DFT results

Formula & Space group & Case & Method & Remark & Result \\
\hline
YBiGa2O6 & R3 & - & DFT (PBEsol) & - & m$_e$* 0.69 m0 \\
ordered Si$_{0.5}$Ge$_{0.125}$Sn$_{0.375}$ & P2 & - & GFN1-xTB (tight binding) & - & incompressibility 69 GPa \\
V2RuCoSi2 & Pmn21 & (100) surface, 3.7 Å film & DFT (PBE) & - & average distance from each atom to its closest neighbor 2.327 Å; slab thickness between the outermost nuclei 2.652 Å; separation of the closest pair of atoms 2.286 Å \\
Zr$_2$TiSnN$_4$Cl$_4$ & Fmm2 & $\mathrm{Hf_{Zr}}$, 1 in 6 & r²SCAN+D3(BJ) & doubtful: it includes the strain energy of another functional's geometry & substitution energy -0.12 eV \\
GeSi$_5$C$_5$Sn & P3m1 & - & vdW-DF-C09 & - & density of states N(E) averaged over approximately E$_F$ ± 0.4 eV 0.116 states/eV per atom \\
Cd$_2$SbPS$_6$ & - & neutral $\mathrm{V_{Cd}}$ in a sheet, 30-atom cell, from the pure elements & DFT (PBE) & doubtful: it includes the strain energy of another functional's geometry & formation enthalpy 3.00 eV \\
InBi & P4/nmm & (100) facet, 14.7 Å film & DFT-LDA & doubtful & density of states N(E) averaged over approximately E$_F$ ± 0.2 eV 0.519 states/eV per atom \\
Li$_2$TaNbO$_6$ & R3 & neutral $\mathrm{V_{Li}}$ (site 2 of 2), 40-atom cell, from the pure elements & SevenNet-l3i5 (machine-learned potential) & - & formation enthalpy 4.65 eV \\